Computed values

Task: estimate the r2SCAN result for tetragonal La₂MnSb₄ in P-4m2.
Answer: energy of formation -0.92 eV per atom

Task: estimate the r2SCAN result for B1 ScSe.
Answer: energy of formation -1.80 eV per atom

Task: estimate the HSE06 result for LaMoO3 in Pnma.
Answer: energy of formation -2.67 eV per atom

Q: What does r2SCAN give for ZnV2S4 in Fd-3m?
A: The energy of formation is -1.14 eV per atom.

Q: What does r2SCAN give for Sr3AlO4F in I4/mcm?
A: The energy of formation is -3.35 eV per atom.

Task: estimate the r2SCAN+rVV10 result for SiSeS in C2/m.
Answer: energy of formation -0.61 eV per atom

Task: estimate the r2SCAN result for monoclinic LaZrTa₃O₁₁ in C2.
Answer: energy of formation -3.40 eV per atom

Q: What does r2SCAN give for AuCu3-type LaPd₃?
A: The energy of formation is -0.82 eV per atom.

Task: estimate the r2SCAN result for tetragonal MnNi₂ in P4/mmm.
Answer: energy of formation -0.21 eV per atom

Task: estimate the r2SCAN+rVV10 result for cubic Pb₃SiTe₄ in Pm-3m.
Answer: energy of formation -0.22 eV per atom

Task: estimate the r2SCAN result for monoclinic CaLaCoNbO₆ in Pc.
Answer: energy of formation -2.94 eV per atom

Q: What does revTPSS give for cubic AcPt₄Hg in F-43m?
A: The energy of formation is -0.72 eV per atom.

Q: What does r2SCAN+U give for BaV4O9 in P2/c?
A: The energy of formation is -2.67 eV per atom.

Task: estimate the r2SCAN result for orthorhombic La₂MnGe₄ in Amm2.
Answer: energy of formation -0.68 eV per atom

Task: estimate the r2SCAN+rVV10 result for HgGeTe in Pnma.
Answer: energy of formation -0.04 eV per atom

Q: What does r2SCAN give for Mn2Fe5Al in I4/mmm?
A: The energy of formation is -0.04 eV per atom.

Task: estimate the r2SCANh result for Cu3SiO4 in P4/n.
Answer: energy of formation -1.42 eV per atom

Task: estimate the r2SCAN result for orthorhombic BaMg₂S₃ in Immm.
Answer: energy of formation -1.90 eV per atom

Q: What does r2SCAN give for triclinic ordered Hf₀.₈₇₅Zr₀.₁₂₅O₂ in P-1?
A: The energy of formation is -3.79 eV per atom.

Task: estimate the r2SCAN result for anti-bixbyite Mg₃N₂.
Answer: energy of formation -0.92 eV per atom
In experiments on it, the formation enthalpy is -110.24 kcal/mol (298.15 K).

Task: estimate the r2SCAN result for half-Heusler LiMgP in F-43m.
Answer: energy of formation -0.90 eV per atom

Task: estimate the r2SCAN result for tetragonal Ta₅Mn₃ in P4/mmm.
Answer: energy of formation -0.09 eV per atom

Task: estimate the PBEsol result for orthorhombic Hf₃Fe₂Si₃ in Cmcm.
Answer: energy of formation -0.83 eV per atom

Q: What does r2SCAN give for tetragonal Nb₅H₄ in I4/m?
A: The energy of formation is -0.24 eV per atom.

Q: What does r2SCAN give for orthorhombic Sr₂Nb₂O₇ in Cmcm?
A: The energy of formation is -3.21 eV per atom.

Q: What does r2SCAN+D4 give for rhombohedral Sb₂Te₃ in R-3m?
A: The energy of formation is -0.13 eV per atom.
As measured, Sb2Te3 (R-3m) has a formation enthalpy of -56.5 kJ/mol (rhombohedral, 298 K).

Task: estimate the r2SCAN result for α-GaPO₄ in P3₁21.
Answer: energy of formation -2.31 eV per atom
Experiment gives it a formation enthalpy of -1413 kJ/mol, or -2.441 eV/atom (trigonal).

Task: estimate the r2SCAN result for monoclinic SiTeS in P2₁/c.
Answer: energy of formation -0.41 eV per atom

Task: estimate the r2SCAN result for orthorhombic MnFeB₃ in Cmcm.
Answer: energy of formation -0.29 eV per atom

Task: estimate the r2SCAN result for monoclinic Rh₂Al₉ in P2₁/c.
Answer: energy of formation -0.52 eV per atom

Q: What does r2SCAN give for skutterudite NiAs₃?
A: The energy of formation is -0.19 eV per atom.

Q: What does r2SCAN give for orthorhombic LaAl in Cmcm?
A: The energy of formation is -0.47 eV per atom.